Simulation summary

- HfO2 in P42/nmc: r2SCAN meta-GGA nearest neighbours (Hf–O) 2.06 Å